oxidation of SiH₂(OH)-SiH₃ (a cluster analogue of silicon) at its Si-Si linkage by H₂O₂ plus NH₃ in aqueous media, nonconcerted oxidation, 3 additional explicit H₂O, 1 M preformed etchant complex / ωB97M-V/SMD//B3LYP-D4 (remark: this method missed its lab check) / Eel(reactant complex) − Eel(separated reactants) -40.0 kJ/mol / electronic energy of TS1 (Si–O bond formation and H transfer) relative to the separated reactants -11.5 kJ/mol / relative electronic energy of the adduct intermediate (separated reactants set to zero) -33.2 kJ/mol / ΔE_TS2 vs. isolated reactants, Si-O formation + Si-Si scission + O-O scission + H transfer -16.5 kJ/mol / ΔE_elec of the product complex vs. separated reactants -583.1 kJ/mol
H₃PO₄-assisted hydrolysis of the Si–Si bond in the silicon cluster model SiH₂F-SiH₃ in aqueous solution, microsolvated by 3 extra waters, 1 mol/L etchant, associative route / ωB97M-V/SMD//B3LYP-D4 (remark: this method missed its lab check) / Eel(reactant complex) − Eel(separated reactants) -32.5 kJ/mol / electronic energy of TS1 (Si–O bond formation and H transfer) relative to the separated reactants 33.0 kJ/mol / Eel(INT1, adduct) − Eel(separated reactants) 28.8 kJ/mol / electronic energy of the post-cleavage intermediate Int2 (new ligand on the central atom) relative to the separated-reactant asymptote 46.7 kJ/mol / E_rel of TS3 (2 H transfers, electronic energy, zero at isolated reactants) 54.5 kJ/mol / ΔE_elec of the product complex vs. separated reactants -131.7 kJ/mol
oxidation of SiH₂(SiH₃)-H at its Si-H bond by H₂O₂ with added HF in aqueous solution (cluster model of Si), nonconcerted oxidation, 3 additional explicit H₂O, 1 M preformed etchant complex / ωB97M-V/SMD//B3LYP-D4 (remark: this method missed its lab check) / Eel(reactant complex) − Eel(separated reactants) -16.4 kJ/mol / ΔE_elec of TS1 (Si–F formation, 2 H transfers) vs. separated reactants 49.3 kJ/mol / relative electronic energy of the adduct intermediate (separated reactants set to zero) 36.8 kJ/mol / electronic energy of transition state 2 with respect to the isolated reactants, H-O formation, Si-H cleavage, O-O cleavage and H transfer 106.9 kJ/mol / ΔE_elec of the product complex vs. separated reactants -444.3 kJ/mol